{"formula": "tetragonal Zn2Ti3O8", "sg": "P-4, No. 81", "xc": "DFT (r2SCAN)", "theoretical minimum direct band gap [eV]": 4.08}
{"formula": "trigonal CdFe2S4", "sg": "P-3m1, No. 164", "xc": "hybrid DFT (HSE06)", "theoretical minimum direct band gap [eV]": 1.37}